First-principles data

- beta-silicon nitride in P6<sub>3</sub>/m, No. 176, antisite Si on the N sublattice (SiN), lowest-energy structure taken separately for each charge: HSE06 hybrid DFT (remark: its two charges lie on unlike sites or axes; not checked against measurements) transition level above the valence band top at a hydrostatic volume change of -1.5% (+1/-1) 3.179 eV, transition level above the valence band top at a hydrostatic volume change of +1.5% (+1/-1) 3.266 eV, transition level above the valence band top at -2% biaxial strain in the (001) plane (+1/-1) 2.804 eV, transition level above the valence band top at +2% biaxial strain in the (001) plane (+1/-1) 3.646 eV, transition level above the valence band top at -1% strain under uniaxial stress along [100] in the most favourable orientation (+1/-1) 3.074 eV, transition level above the valence band top at +1% strain under uniaxial stress along [100] in the most favourable orientation (+1/-1) 3.214 eV
- wurtzite ZnO in P63mc, Cu on Zn's site next to a vacancy of Zn, in its lowest form at each charge: HSE06 hybrid DFT (remark: not checked against measurements) transition level above the valence band top at a hydrostatic volume change of -1.5% (-1/-2) 1.183 eV, transition level above the valence band top at a hydrostatic volume change of +1.5% (-1/-2) 1.150 eV, transition level above the valence band top at -2% biaxial strain in the (001) plane (-1/-2) 1.203 eV, transition level above the valence band top at +2% biaxial strain in the (001) plane (-1/-2) 1.137 eV, transition level above the valence band top at -1% strain under uniaxial stress along [100] in the most favourable orientation (-1/-2) 1.163 eV, transition level above the valence band top at +1% strain under uniaxial stress along [100] in the most favourable orientation (-1/-2) 1.146 eV
- monoclinic zirconia, Cu-on-Zr substitution (CuZr), lowest-energy structure taken separately for each charge: HSE06 hybrid DFT (remark: the spin is unsure; the supercell may bias an open shell's anisotropy; not checked against measurements) transition level above the valence band top at a hydrostatic volume change of -1.5% (-1/-2) 1.492 eV, transition level above the valence band top at a hydrostatic volume change of +1.5% (-1/-2) 1.385 eV, transition level above the valence band top at -2% biaxial strain in the (001) plane (-1/-2) 1.644 eV, transition level above the valence band top at +2% biaxial strain in the (001) plane (-1/-2) 1.261 eV, transition level above the valence band top at -1% strain under uniaxial stress along [100] (-1/-2) 1.487 eV, transition level above the valence band top at +1% strain under uniaxial stress along [100] (-1/-2) 1.368 eV
- wurtzite beryllium oxide, H interstitial paired with a H interstitial (H<sub>i</sub>–H<sub>i</sub>), lowest-energy structure taken separately for each charge: HSE06 hybrid DFT (remark: the pair may not be bound; not checked against measurements) transition level above the valence band top at a hydrostatic volume change of -1.5% (+2/0) 3.947 eV, transition level above the valence band top at a hydrostatic volume change of +1.5% (+2/0) 3.996 eV, transition level above the valence band top at -2% biaxial strain in the (001) plane (+2/0) 3.942 eV, transition level above the valence band top at +2% biaxial strain in the (001) plane (+2/0) 3.889 eV, transition level above the valence band top at -1% strain under uniaxial stress along [100] in the most favourable orientation (+2/0) 3.974 eV, transition level above the valence band top at +1% strain under uniaxial stress along [100] in the most favourable orientation (+2/0) 3.959 eV
- rhombohedral lanthanum aluminate in R-3c, No. 167, H interstitial paired with a F-on-O substitution (H<sub>i</sub>–F<sub>O</sub>), lowest-energy structure taken separately for each charge: HSE06 hybrid DFT (remark: rough, as the host's stress is far from linear; the pair may not be bound; not checked against measurements) transition level above the valence band top at a hydrostatic volume change of -1.5% (+2/0) 3.887 eV, transition level above the valence band top at a hydrostatic volume change of +1.5% (+2/0) 3.820 eV, transition level above the valence band top at +2% biaxial strain in the (001) plane (+2/0) 3.654 eV
- w-aluminum nitride, Si-on-Al substitution paired with a Si-on-Al substitution (SiAl–SiAl), lowest-energy structure taken separately for each charge: HSE06 hybrid DFT (remark: the pair may not be bound; not checked against measurements) transition level above the valence band top at a hydrostatic volume change of -1.5% (+2/0) 4.895 eV, transition level above the valence band top at a hydrostatic volume change of +1.5% (+2/0) 4.760 eV, transition level above the valence band top at -2% biaxial strain in the (001) plane (+2/0) 5.074 eV, transition level above the valence band top at +2% biaxial strain in the (001) plane (+2/0) 4.541 eV, transition level above the valence band top at -1% strain under uniaxial stress along [100] in the most favourable orientation (+2/0) 4.855 eV, transition level above the valence band top at +1% strain under uniaxial stress along [100] in the most favourable orientation (+2/0) 4.765 eV
- 3C-silicon carbide, vacant C site paired with an O-on-C substitution (VC–OC), lowest-energy structure taken separately for each charge: HSE06 hybrid DFT (remark: not checked against measurements) transition level above the valence band top at a hydrostatic volume change of -1.5% (+1/0) 1.810 eV, transition level above the valence band top at a hydrostatic volume change of +1.5% (+1/0) 1.778 eV, transition level above the valence band top at -2% biaxial strain in the (001) plane in the most favourable orientation (+1/0) 1.704 eV, transition level above the valence band top at +2% biaxial strain in the (001) plane in the most favourable orientation (+1/0) 1.541 eV, transition level above the valence band top at -1% strain under uniaxial stress along [110] in the most favourable orientation (+1/0) 1.730 eV, transition level above the valence band top at +1% strain under uniaxial stress along [110] in the most favourable orientation (+1/0) 1.761 eV
- rock-salt magnesium oxide, H interstitial paired with a vacant Mg site (H<sub>i</sub>–Va<sub>Mg</sub>), lowest-energy structure taken separately for each charge: HSE06 hybrid DFT (remark: the supercell may bias an open shell's anisotropy; not checked against measurements) transition level above the valence band top at a hydrostatic volume change of -1.5% (+1/0) 0.229 eV, transition level above the valence band top at a hydrostatic volume change of +1.5% (+1/0) 0.253 eV, transition level above the valence band top at -2% biaxial strain in the (001) plane in the most favourable orientation (+1/0) 0.144 eV, transition level above the valence band top at +2% biaxial strain in the (001) plane in the most favourable orientation (+1/0) 0.199 eV, transition level above the valence band top at -1% strain under uniaxial stress along [110] in the most favourable orientation (+1/0) 0.203 eV, transition level above the valence band top at +1% strain under uniaxial stress along [110] in the most favourable orientation (+1/0) 0.199 eV
- cubic indium phosphide in F-43m, No. 216, As-on-In substitution (AsIn), lowest-energy structure taken separately for each charge: HSE06 hybrid DFT transition level above the valence band top at a hydrostatic volume change of -1.5% (+2/+1) 0.636 eV, transition level above the valence band top at a hydrostatic volume change of +1.5% (+2/+1) 0.611 eV, transition level above the valence band top at -2% biaxial strain in the (001) plane (+2/+1) 0.560 eV, transition level above the valence band top at +2% biaxial strain in the (001) plane (+2/+1) 0.479 eV, transition level above the valence band top at -1% strain under uniaxial stress along [110] (+2/+1) 0.572 eV, transition level above the valence band top at +1% strain under uniaxial stress along [110] (+2/+1) 0.583 eV
- cubic zinc sulfide, vacant S site (VS), lowest-energy structure taken separately for each charge: HSE06 hybrid DFT (remark: not checked against measurements) transition level above the valence band top at a hydrostatic volume change of -1.5% (0/-1) 3.113 eV, transition level above the valence band top at a hydrostatic volume change of +1.5% (0/-1) 3.180 eV, transition level above the valence band top at -2% biaxial strain in the (001) plane in the most favourable orientation (0/-1) 2.901 eV, transition level above the valence band top at +2% biaxial strain in the (001) plane in the most favourable orientation (0/-1) 3.027 eV, transition level above the valence band top at -1% strain under uniaxial stress along [110] in the most favourable orientation (0/-1) 3.079 eV, transition level above the valence band top at +1% strain under uniaxial stress along [110] in the most favourable orientation (0/-1) 3.131 eV
- diamond-cubic germanium, O interstitial paired with substitutional N (O<sub>i</sub>–N<sub>Ge</sub>), lowest-energy structure taken separately for each charge: HSE06 hybrid DFT transition level above the valence band top at a hydrostatic volume change of -1.5% (0/-1) 0.334 eV, transition level above the valence band top at a hydrostatic volume change of +1.5% (0/-1) 0.351 eV, transition level above the valence band top at -2% biaxial strain in the (001) plane in the most favourable orientation (0/-1) 0.246 eV, transition level above the valence band top at +2% biaxial strain in the (001) plane in the most favourable orientation (0/-1) 0.180 eV, transition level above the valence band top at -1% strain under uniaxial stress along [110] in the most favourable orientation (0/-1) 0.253 eV, transition level above the valence band top at +1% strain under uniaxial stress along [110] in the most favourable orientation (0/-1) 0.290 eV
- diamond cubic Si in Fd-3m, interstitial Rh, in its lowest form at each charge: HSE06 hybrid DFT transition level above the valence band top at a hydrostatic volume change of -1.5% (+1/0) 0.167 eV, transition level above the valence band top at a hydrostatic volume change of +1.5% (+1/0) 0.185 eV, transition level above the valence band top at -1% strain under uniaxial stress along [110] in the most favourable orientation (+1/0) 0.068 eV, transition level above the valence band top at +1% strain under uniaxial stress along [110] in the most favourable orientation (+1/0) 0.129 eV